Computed values

According to HSE06, a complex of a Si dopant on a Hf site and an O interstitial in Hf1 O4 Zr1 (Pc) (polar orthorhombic phase, Hf and Zr in alternate (001) planes, charge -1, spin 1/2, about C1 symmetry, nucleus: O with 1 Si at 1.75 Å, 1 O at 1.98 Å and 2 Zr at 2.14 to 2.29 Å, part of the defect and with the most spin) (remark: this charge is never the stable one; the sign means little, as η is near 1) has a quadrupole coupling eQVzz/h of ¹⁷O of -5.68 MHz and a field-gradient asymmetry η of 0.90.

At the r2SCAN on HSE06 geometries level, a complex of a Sc dopant on a Hf site and a Sn dopant on a Hf site in m-HfO<sub>2</sub> (charge 0, spin 1/2, about C1 symmetry, nucleus: O with 3 Hf at 2.04 to 2.19 Å, 2.69 Å from the atom with the most spin) (remark: the sign means little, as η is near 1) shows a quadrupole coupling eQVzz/h of ¹⁷O of -1.59 MHz.